{"formula": "Al5Y3", "sg": "Cmcm", "xc": "DFT (r2SCAN)", "density of electronic states at εF [per eV per atom]": 0.53}
{"formula": "InNi2Ac2", "sg": "Cmmm", "xc": "DFT (r2SCAN)", "density of electronic states at εF [per eV per atom]": 0.66}